First-principles data

C11b NbSi2 (space group I4/mmm), +2.25% shear strain between [100] and [001]
functional: HSE03
calculated bandgap: 0.00 eV
expt.: unstrained NbSi2 (phase not stated): band gap = 0 eV (metallic, no gap)

Ba2AgSbO6 (space group I4/m)
functional: DFT (PBEsol)
remark: without LO-TO splitting
highest-frequency Γ mode without LO–TO splitting: 655 1/cm